{"compound": "pristine NiSi(010) in the Pnma setting, where b is the smallest lattice parameter", "system": "reaction MoCl5 → MoCl4* + Cl* at a full inhibitor layer of butanethiol (bound by BuSH → C4H9S* + H*; 4.4 per nm²), less one molecule per cell,, 1.13 nm² cell", "method": "r²SCAN+rVV10", "remark": "not checked against measurements; an unconfirmed saddle; the reference layer relaxed to a lower form; the slab has a lower form", "TS energy relative to separated reactants [eV]": -1.96, "Ea from the adsorbed state [eV]": 0.15}
{"compound": "amorphous Al2O3 with 7.2 OH/nm²", "system": "reaction O-H* + MoCl5 → O-MoCl4* + HCl at a full inhibitor layer of trimethoxy(phenyl)silane (bound by SiPh(OMe)3 + H* → SiC8H11O2* + CH4O; 1.8 per nm²), less one molecule per cell,, 1.11 nm² cell", "method": "optB88-vdW//r²SCAN+rVV10", "remark": "not checked against measurements; one patch of a glass that a learned potential made; the slab has a lower form", "TS energy relative to separated reactants [eV]": -1.07, "Ea from the adsorbed state [eV]": 0.65, "inhibitor-induced shift in transition-state energy (inhibited minus uninhibited surface, each at its best site) [eV]": 0.16, "energy of the adsorbed products relative to the separated reactants [eV]": -1.88, "reaction energy between isolated reactants and isolated products [eV]": -1.54}
{"compound": "amorphous HfO2 with 6.7 OH/nm²", "system": "reaction O-H* + InMe3 → O-InMe2* + CH4 (InMe3 = trimethylindium) at a full inhibitor layer of aniline (bound by aniline + OH* → C6H6N* + H2O; 4.2 per nm²), 1.19 nm² cell", "method": "ωB97M-V//r²SCAN+rVV10", "remark": "not checked against measurements; one patch of a glass that a learned potential made", "TS energy relative to separated reactants [eV]": 0.82, "Ea from the adsorbed state [eV]": 1.54, "inhibitor-induced shift in transition-state energy (inhibited minus uninhibited surface, each at its best site) [eV]": 1.41, "energy of the adsorbed products relative to the separated reactants [eV]": -1.16, "reaction energy between isolated reactants and isolated products [eV]": -1.58}
{"compound": "hydroxyl-covered hexagonal La2O3(0001) (OH coverage 10.0 nm⁻²)", "system": "reaction [C4H9S]* + MoCl5 → Cl* + [C4H9S]MoCl4 at a full inhibitor layer of butanethiol (bound by BuSH + OH* → C4H9S* + H2O; 5.8 per nm²), 1.20 nm² cell", "method": "optB88-vdW//r²SCAN+rVV10", "remark": "not checked against measurements; a higher saddle may lie on the way; an unconfirmed saddle; the slab has a lower form; the surface has many forms, and lower ones may exist", "TS energy relative to separated reactants [eV]": 2.68, "Ea from the adsorbed state [eV]": 3.33}
{"compound": "bare TiN(100) slab", "system": "reaction [C2H5S]* + Ru(tmm)(CO)3 → [C2H5S]Ru(tmm)(CO)2* + CO (Ru(tmm)(CO)3 = tricarbonyl(trimethylenemethane)ruthenium) at a full inhibitor layer of diethyl sulfide (bound by Et2S → C2H5S* + C2H5*; 2.2 per nm²), 1.78 nm² cell", "method": "rev-vdW-DF2//r²SCAN+rVV10", "remark": "not checked against measurements; a higher saddle may lie on the way; an unconfirmed saddle", "TS energy relative to separated reactants [eV]": 1.01}
{"compound": "bare Mo(110)", "system": "reaction MoCl5 → MoCl4* + Cl* at a full inhibitor layer of phenylphosphonic acid (bound by PhPO3H2 → PC6H6O3* + ½ H2; 2.0 per nm²), 1.54 nm² cell", "method": "rev-vdW-DF2//r²SCAN+rVV10", "remark": "not checked against measurements; from a constrained structure, not a true saddle; the inhibitors move aside, over an unknown barrier", "TS energy relative to separated reactants [eV]": -0.95}
{"compound": "O-precovered Ru(0001) (θ = 0.25 ML, hcp hollows, 2×2 structure)", "system": "reaction Ru(EtCp)2 → C14H17Ru* + H* (by C-H scission, on the surface's metal atoms; Ru(EtCp)2 = bis(ethylcyclopentadienyl)ruthenium) at a full inhibitor layer of aniline (bound by aniline → C6H6N* + ½ H2; 4.0 per nm²), 1.76 nm² cell", "method": "r²SCAN+rVV10", "remark": "not checked against measurements", "TS energy relative to separated reactants [eV]": 1.33, "Ea from the adsorbed state [eV]": 2.05, "inhibitor-induced shift in transition-state energy (inhibited minus uninhibited surface, each at its best site) [eV]": 2.43, "energy of the adsorbed products relative to the separated reactants [eV]": 0.70}
{"compound": "pristine W(110)", "system": "reaction MoCl5 → MoCl4* + Cl* at a full inhibitor layer of (dimethylamino)dimethyl(3,3,3-trifluoropropyl)silane (bound by SiMe2(C2H4CF3)(NMe2) → SiC6H13NF3* + CH3*; 1.3 per nm²), less one molecule per cell,, 1.48 nm² cell", "method": "optB88-vdW//r²SCAN+rVV10", "remark": "not checked against measurements; a higher saddle may lie on the way; an unconfirmed saddle", "TS energy relative to separated reactants [eV]": -5.67, "Ea from the adsorbed state [eV]": 0.10, "inhibitor-induced shift in transition-state energy (inhibited minus uninhibited surface, each at its best site) [eV]": 0.33}
{"compound": "pristine Cu(111)", "system": "reaction Ru(EtCp)2 → C14H17Ru* + H* (by C-H scission; Ru(EtCp)2 = bis(ethylcyclopentadienyl)ruthenium) at a full inhibitor layer of 1,2-ethanedithiol (bound by ethanedithiol → C2H5S2* + ½ H2; 6.1 per nm²), less one molecule per cell,, 1.48 nm² cell", "method": "r²SCAN+rVV10", "remark": "not checked against measurements; the inhibitors move aside, over an unknown barrier; the reference layer relaxed to a lower form", "TS energy relative to separated reactants [eV]": 0.97, "Ea from the adsorbed state [eV]": 1.81, "inhibitor-induced shift in transition-state energy (inhibited minus uninhibited surface, each at its best site) [eV]": 1.02, "energy of the adsorbed products relative to the separated reactants [eV]": 0.60}
{"compound": "β-Si3N4(0001) with 6.0 Si-H and 6.0 NH per nm²", "system": "reaction MoF6 → MoF5* + F* (opening one of the surface's Si-N bonds), 1.50 nm² cell", "method": "HSE06-D3(BJ)//r²SCAN+rVV10", "remark": "r2SCAN+rVV10 missed its lab check on barriers; the path was followed in a higher electronic state", "TS energy relative to separated reactants [eV]": 1.54}
{"compound": "amorphous SiO2 with 4.1 OH/nm²", "system": "reaction AlHMe2 → AlC2H6* + H* (AlHMe2 = hydridodimethylaluminium) at a full inhibitor layer of (dimethylamino)trimethylsilane (bound by SiMe3(NMe2) + H* → SiC3H9* + C2H7N; 2.8 per nm²), 1.45 nm² cell", "method": "rev-vdW-DF2//r²SCAN+rVV10", "remark": "not checked against measurements; one patch of a glass that a learned potential made; the slab has a lower form", "TS energy relative to separated reactants [eV]": 0.14, "Ea from the adsorbed state [eV]": 0.66, "inhibitor-induced shift in transition-state energy (inhibited minus uninhibited surface, each at its best site) [eV]": 0.18, "energy of the adsorbed products relative to the separated reactants [eV]": -1.88}
{"compound": "hydroxylated monoclinic ZrO2(-111), with 4.5 bridging OH per nm², carrying the product of Mo(PhEt)2 → Mo(PhEt)* + PhEt", "system": "reaction Mo(PhEt)* + H2 → MoH(PhEt·H)*, 1.33 nm² cell", "method": "r²SCAN+rVV10", "remark": "not checked against measurements; a lower path may exist; the precursor's own reaction is doubtful", "TS energy relative to separated reactants [eV]": 0.17}